Zr3HfCN3 (Pmm2)
functional: PBEsol
electron-phonon resistivity at 300 K: 13.5 uOhm cm

TiAs (P6_3/mmc), under uniaxial strain of +3% in the [11-20] direction
functional: r²SCAN
electron-phonon resistivity at 300 K: 40.8 uOhm cm